Calculated properties

Task: estimate the ωB97M-V/SMD//B3LYP-D4 with no outer waters result for aqueous [Ge(C2H2O3)(OH)3]⁻ (trigonal bipyramidal, singlet, ligand bound by 1 alcohol O and 1 carboxyl O; ligand, in any protonation state: glycolate).
Answer: IAO-derived charge on the germanium atom 1.71 e, intrinsic atomic orbital charge on the glycolate ligand -1.20 e, average net charge per OH⁻ ligand from IAO population analysis -0.50 e and most positive H atomic charge (IAO) 0.404 e